Formula & System & Method & Remark & Impurity segregation energy at its preferred segregation site, relative to its preferred site in bulk molybdenum (negative if bound) [eV] \\
\hline
Sn at the Σ5 (310)[001] symmetric tilt grain boundary in bcc Mo & 1.27 solute atoms per nm² & DFT-PBEsol & the same calculation in r2SCAN missed its lab check & -0.65 \\